DFT results

| compound | symmetry | system | functional | remark | result |
|---|---|---|---|---|---|
| δ-WN | P$\bar{6}$m2, hexagonal | (11$\bar{2}$0) face, 5.7 Å thick film | GGA-PBE | - | nearest-neighbor distance averaged over all atoms 2.109 Å; slab thickness between the outermost nuclei 4.143 Å; shortest interatomic distance 2.090 Å |
| orthorhombic PdAuIn$_4$Sb$_4$ | C222, orthorhombic | (010) face, 17.7 Å thick film | GGA-PBEsol | - | nearest-neighbor distance averaged over all atoms 2.792 Å; slab thickness between the outermost nuclei 15.01 Å; shortest interatomic distance 2.716 Å |
| tetragonal AgAlTe$_2$ | I$\bar{4}$2d, tetragonal | (110) face, 8.8 Å thick film | DFT-LDA | - | nearest-neighbor distance averaged over all atoms 2.597 Å; slab thickness between the outermost nuclei 7.656 Å; shortest interatomic distance 2.508 Å |
| tetragonal Li$_3$PSe$_4$ | I$\bar{4}$2m, tetragonal | (100) face, 14.9 Å thick film | GGA-PBE | - | nearest-neighbor distance averaged over all atoms 2.340 Å; slab thickness between the outermost nuclei 14.37 Å; shortest interatomic distance 2.204 Å |
| tetragonal VSb$_2$ | I4/mcm, tetragonal | (101) face, 6.3 Å thick film | GGA-PBEsol | - | nearest-neighbor distance averaged over all atoms 2.663 Å; slab thickness between the outermost nuclei 4.940 Å; shortest interatomic distance 2.537 Å |
| Al2B3N5 | C2 | (100) surface, 9.4 Å film | GGA-PBEsol | - | nearest-neighbor distance averaged over all atoms 1.569 Å; slab thickness between the outermost nuclei 8.335 Å; shortest interatomic distance 1.440 Å |
| Ti3NbCN3 | R3m | (11-20) surface, 7.6 Å film | GGA-PBEsol | - | nearest-neighbor distance averaged over all atoms 2.027 Å; slab thickness between the outermost nuclei 6.209 Å; shortest interatomic distance 1.957 Å |
| ScBN2 | C2/m | (001) surface, 9.8 Å film | GGA-PBE | - | nearest-neighbor distance averaged over all atoms 1.659 Å; slab thickness between the outermost nuclei 7.801 Å; shortest interatomic distance 1.427 Å |
| trigonal CuGaOS | P3m1, trigonal | (11$\bar{2}$0) face, 3.5 Å thick film | GGA-PBEsol | - | nearest-neighbor distance averaged over all atoms 2.004 Å; slab thickness between the outermost nuclei 2.915 Å; shortest interatomic distance 1.829 Å |
| tetragonal ZrTiCoSi$_2$ | I$\bar{4}$m2, tetragonal | (100) face, 5.7 Å thick film | GGA-PBE | - | nearest-neighbor distance averaged over all atoms 2.462 Å; slab thickness between the outermost nuclei 4.478 Å; shortest interatomic distance 2.284 Å |
| rhombohedral FeNiAs$_4$ | R$\bar{3}$m, rhombohedral | (11$\bar{2}$0) face, 4.1 Å thick film | GGA-PBEsol | doubtful | nearest-neighbor distance averaged over all atoms 2.347 Å; slab thickness between the outermost nuclei 2.336 Å; shortest interatomic distance 2.300 Å |
| orthorhombic NbWO$_4$ | Cmmm, orthorhombic | (100) face, 7.0 Å thick film | r²SCAN | - | nearest-neighbor distance averaged over all atoms 1.939 Å; slab thickness between the outermost nuclei 6.953 Å; shortest interatomic distance 1.853 Å |
| CoWP | Pnma | (010) surface, 5.6 Å film | GGA-PBE | - | nearest-neighbor distance averaged over all atoms 2.280 Å; slab thickness between the outermost nuclei 4.205 Å; shortest interatomic distance 2.195 Å |
| WHfO4 | Pmn21 | (100) surface, 4.6 Å film | GGA-PBE | - | nearest-neighbor distance averaged over all atoms 1.962 Å; slab thickness between the outermost nuclei 3.056 Å; shortest interatomic distance 1.879 Å |
| cubic Ba$_2$AgSb | Fm$\bar{3}$m, cubic | (110) face, 11.6 Å thick film | GGA-PBEsol | - | nearest-neighbor distance averaged over all atoms 3.436 Å; slab thickness between the outermost nuclei 8.656 Å; shortest interatomic distance 3.408 Å |
| ScCu2InO4 | C2/m | (010) surface, 4.9 Å film | GGA-PBEsol | - | nearest-neighbor distance averaged over all atoms 1.873 Å; slab thickness between the outermost nuclei 3.135 Å; shortest interatomic distance 1.786 Å |
| MoPt$_2$ | - | (001) slab, approx. thickness 12 Å, Ag instead of the outermost Pt | GGA-PBEsol | - | nearest-neighbor distance averaged over all atoms 2.712 Å; separation of the outermost nuclei along the surface normal 11.33 Å; distance from a substituted site to the nearest host atom in the film 2.845 Å |
| MgCd2Zn3O6 | - | (10-10) film, about 10 Å thick ({11-20} on the underlying hexagonal axes), with Ge for the outermost Cd | GGA-PBE | - | nearest-neighbor distance averaged over all atoms 1.977 Å; separation of the outermost nuclei along the surface normal 8.874 Å; distance from a substituted site to the nearest host atom in the film 1.906 Å |
| SnGeO4 | P21212 | (010) surface, 5.1 Å film | GGA-PBE | - | nearest-neighbor distance averaged over all atoms 1.894 Å; slab thickness between the outermost nuclei 4.302 Å; shortest interatomic distance 1.807 Å |
| hexagonal NbS | P$\bar{6}$m2, hexagonal | (11$\bar{2}$0) face, 6.5 Å thick film | r²SCAN | - | nearest-neighbor distance averaged over all atoms 2.460 Å; slab thickness between the outermost nuclei 5.230 Å; shortest interatomic distance 2.411 Å |
| Ge3H | - | sheet, with Br for the outermost H | GGA-PBEsol | - | nearest-neighbor distance averaged over all atoms 2.386 Å; separation of the outermost nuclei along the surface normal 11.96 Å; distance from a substituted site to the nearest host atom in the film 2.318 Å |
| PbCaB4C4(100) | I422 | 10.8 Å thick | GGA-PBE | - | nearest-neighbor distance averaged over all atoms 1.738 Å; slab thickness between the outermost nuclei 9.649 Å; shortest interatomic distance 1.433 Å |
| cubic TiNbRu$_2$ | Fm$\bar{3}$m, cubic | (110) face, 4.4 Å thick film | GGA-PBE | - | nearest-neighbor distance averaged over all atoms 2.557 Å; slab thickness between the outermost nuclei 2.179 Å; shortest interatomic distance 2.556 Å |
| orthorhombic PtNiSi$_2$ | Pmc2$_1$, orthorhombic | (010) face, 5.9 Å thick film | GGA-PBE | - | nearest-neighbor distance averaged over all atoms 2.323 Å; slab thickness between the outermost nuclei 4.597 Å; shortest interatomic distance 2.299 Å |
| monoclinic PdNiSi$_2$ | P2$_1$, monoclinic | (001) face, 9.3 Å thick film | GGA-PBEsol | - | nearest-neighbor distance averaged over all atoms 2.382 Å; slab thickness between the outermost nuclei 7.311 Å; shortest interatomic distance 2.326 Å |
| monoclinic Fe$_2$Co$_5$ | C2/m, monoclinic | (100) face, 11.8 Å thick film | GGA-PBE | - | nearest-neighbor distance averaged over all atoms 2.435 Å; slab thickness between the outermost nuclei 10.87 Å; shortest interatomic distance 2.365 Å |
| rhombohedral Al$_4$PAs$_2$Sb | R3m, rhombohedral | (11$\bar{2}$0) face, 4.1 Å thick film | GGA-PBEsol | - | nearest-neighbor distance averaged over all atoms 2.398 Å; slab thickness between the outermost nuclei 3.048 Å; shortest interatomic distance 2.299 Å |
| trigonal ZrSeTe | P3m1, trigonal | two-dimensional (2D) nanosheet, 2-layer slab | PBE+D3(BJ) | - | nearest-neighbor distance averaged over all atoms 2.752 Å; separation of the outermost nuclei along the surface normal 9.783 Å; average spacing between neighboring layers 6.363 Å |
| orthorhombic NiAl$_2$ | Immm, orthorhombic | (001) face, 4.0 Å thick film | GGA-PBE | - | nearest-neighbor distance averaged over all atoms 2.616 Å; slab thickness between the outermost nuclei 2.651 Å; shortest interatomic distance 2.616 Å |
| ScInN2 | - | (11-20) film, about 7 Å thick, with Al for the outermost Sc | GGA-PBE | - | nearest-neighbor distance averaged over all atoms 1.958 Å; separation of the outermost nuclei along the surface normal 5.253 Å; distance from a substituted site to the nearest host atom in the film 1.813 Å |
| monoclinic Cd$_2$ZnSSe$_2$ | Cm, monoclinic | (010) face, 4.2 Å thick film | GGA-PBE | - | nearest-neighbor distance averaged over all atoms 2.402 Å; slab thickness between the outermost nuclei 2.664 Å; shortest interatomic distance 2.292 Å |
| orthorhombic CaF$_2$ | Pnma, orthorhombic | (010) face, 3.6 Å thick film | GGA-PBE | - | nearest-neighbor distance averaged over all atoms 2.250 Å; slab thickness between the outermost nuclei 2.017 Å; shortest interatomic distance 2.250 Å |